Simulation summary

Compound	Symmetry	System	Theory	Result
PtCo3Ge2Si2	Pm	at 12 GPa	r2SCAN meta-GGA	longest distance from Pt to its first shell of neighbours 2.836 Å; change in volume -5.489 %
Fe3Co2Pt	P2/m	+1.5% biaxial strain in the (001) plane	DFT (PBE)	longest distance from Pt to its first shell of neighbours 2.713 Å; strain normal to the (001) plane -1.193 %
PdPt2Co3O6	C2/m	+2.4% biaxial strain in the (001) plane	DFT (PBEsol)	longest distance from Pt to its first shell of neighbours 1.978 Å; strain normal to the (001) plane -1.250 %
Pt2GeSi	Pmn21	+1% biaxial strain in the (010) plane	DFT (PBEsol)	longest distance from Pt to its first shell of neighbours 3.017 Å; strain normal to the (010) plane -1.110 %
PtSn4	Ccce	-0.75% biaxial strain in the (001) plane	DFT-LDA	longest distance from Pt to its first shell of neighbours 2.771 Å; strain normal to the (001) plane 0.571 %
WPt	Pmma	-1% biaxial strain in the (100) plane	r2SCAN meta-GGA	longest distance from Pt to its first shell of neighbours 2.815 Å; strain normal to the (100) plane 0.582 %
PtPd3Ge2Si2	Pm	at 4 GPa	r2SCAN meta-GGA	longest distance from Pt to its first shell of neighbours 2.933 Å; change in volume -2.413 %
FeB-type YPt	Pnma	+1.2% uniaxial strain along [001]	r2SCAN meta-GGA	longest distance from Pt to its first shell of neighbours 3.056 Å; mean transverse strain -0.439 %
Pt3Cd4	C2/m	-1.5% biaxial strain in the (001) plane	DFT (PBE)	longest distance from Pt to its first shell of neighbours 2.866 Å; strain normal to the (001) plane 1.688 %
K2PtSeS	Pmmm	-1.6% biaxial strain in the (001) plane	DFT-LDA	longest distance from Pt to its first shell of neighbours 2.431 Å; strain normal to the (001) plane 1.031 %
Pt10HgPbSi2	Pmmm	-	DFT (PBEsol)	longest distance from Pt to its first shell of neighbours 2.928 Å
PtNiGeSi	Pm	-1% biaxial strain in the (100) plane	DFT (PBEsol)	longest distance from Pt to its first shell of neighbours 2.970 Å; strain normal to the (100) plane 0.998 %
Mn2Fe3Pt4Ni3	Amm2	-1.5% uniaxial strain along [001]	DFT (PBE)	longest distance from Pt to its first shell of neighbours 2.748 Å; mean transverse strain 0.476 %
Co3Pt2Cu3Al8	Pmm2	+1.2% biaxial strain in the (001) plane	DFT (PBEsol)	longest distance from Pt to its first shell of neighbours 3.068 Å; strain normal to the (001) plane -1.768 %
Pt3Cu	Pmmm	-	DFT (PBE)	longest distance from Pt to its first shell of neighbours 2.807 Å
FeCo5Pt6	Cmmm	+3% biaxial strain in the (001) plane	DFT (PBE)	longest distance from Pt to its first shell of neighbours 2.794 Å; strain normal to the (001) plane -1.533 %
SnPtS4	P2/m	+1% biaxial strain in the (100) plane	PBE+D3(BJ)	longest distance from Pt to its first shell of neighbours 2.413 Å; strain normal to the (100) plane -1.552 %
IrPt7Si8	Pm	-1.5% biaxial strain in the (100) plane	r2SCAN meta-GGA	longest distance from Pt to its first shell of neighbours 2.907 Å; strain normal to the (100) plane 1.394 %
Pt2Ni2GeSi3	Pm	+2% biaxial strain in the (100) plane	DFT (PBE)	longest distance from Pt to its first shell of neighbours 3.014 Å; strain normal to the (100) plane -1.710 %
Pt3PdSi4	Pm	+0.75% uniaxial strain along [100]	DFT (PBEsol)	longest distance from Pt to its first shell of neighbours 2.908 Å; mean transverse strain -0.259 %
Pt2GaBi	Pmmn	-1% biaxial strain in the (001) plane	DFT (PBEsol)	longest distance from Pt to its first shell of neighbours 2.949 Å; strain normal to the (001) plane 1.628 %
platinum digermanide (PtGe2)	Pnnm	-1% biaxial strain in the (100) plane	DFT (PBE)	longest distance from Pt to its first shell of neighbours 2.570 Å; strain normal to the (100) plane 0.936 %
FePtPdNi	Pmmm	-4.5% biaxial strain in the (010) plane	DFT (PBEsol)	longest distance from Pt to its first shell of neighbours 2.696 Å; strain normal to the (010) plane 5.177 %
PtPdTe4	P2/m	+2% biaxial strain in the (001) plane	DFT (PBEsol)	longest distance from Pt to its first shell of neighbours 2.711 Å; strain normal to the (001) plane -1.482 %
PtIr2Al6	Pmmm	+1% biaxial strain in the (001) plane	DFT (PBEsol)	longest distance from Pt to its first shell of neighbours 2.833 Å; strain normal to the (001) plane -0.499 %
Pt3Ta2Se8	Pbam	-1% biaxial strain in the (001) plane	DFT (PBEsol)	longest distance from Pt to its first shell of neighbours 2.883 Å; strain normal to the (001) plane 0.228 %
MnFe2Pt2Co7	Pmm2	-	DFT (PBE)	longest distance from Pt to its first shell of neighbours 2.773 Å
Fe2Co2PtNi3	Pmm2	-0.8% uniaxial strain along [100]	DFT (PBE)	longest distance from Pt to its first shell of neighbours 2.620 Å; mean transverse strain 0.303 %
Re3Fe3Pt2	Amm2	-1.5% uniaxial strain along [001]	DFT (PBEsol)	longest distance from Pt to its first shell of neighbours 2.727 Å; mean transverse strain 0.428 %
ZrTi6PtSi8	Pm	at 2.5 GPa	r2SCAN meta-GGA	longest distance from Pt to its first shell of neighbours 2.852 Å; change in volume -1.688 %
beta-PtO2	Pnnm	+1.2% biaxial strain in the (001) plane	DFT (PBE)	longest distance from Pt to its first shell of neighbours 2.046 Å; strain normal to the (001) plane -0.789 %
PtNiSi2	Pmc21	-1% uniaxial strain along [010]	DFT (PBE)	longest distance from Pt to its first shell of neighbours 2.824 Å; mean transverse strain 0.329 %